Calculated properties

crystal & space group & system & functional & remark & quadrupole coupling eQVzz/h of ³³S [MHz] & net spin on the atom (in its Voronoi cell) [electrons] \\
\hline
bixbyite In2O3 & Ia-3 & S on O's site, charge +1, spin 1/2, about C1 symmetry, nucleus: S with 4 In at 2.36 to 2.81 Å and 1 O at 2.38 Å, part of the defect and with the most spin & PBEsol on HSE06 geometries & this charge is never the stable one & -23.6 & 0.390 \\